| crystal | symmetry | functional | remark | formation energy referenced to the P2/m phases of Cs₂KInBr₄ and Cs₂KInCl₄ [meV per atom] |
|---|---|---|---|---|
| Cs₂KInBr₂Cl₂ | P2/m, no. 10 | HSE06 | doubtful: it includes the strain energy of another functional's geometry | 8.934 |